According to r²SCAN+rVV10, Ba2HfTaO6(111) (Fm-3m, no. 225) has a work function of 3.43 eV.